Calculated properties

The recoil ejection of Ti from the surface of (100) surface of TiN, bare before 11.2 N per nm² were replaced by O (one trajectory with 5.955 eV imparted along the outward normal to Ti lying 0.88 Å below the uppermost atom and held to the surface by 5 Ti-O bonds, 0.71 nm² surface cell at 0 K) was studied in r2SCAN molecular dynamics, where its restoring force on Ti at 117.3 fs equals 0.69 eV/Å, its restoring force on Ti at 153.79 fs equals 0.30 eV/Å and its restoring force on Ti at 198.7 fs equals 0.26 eV/Å.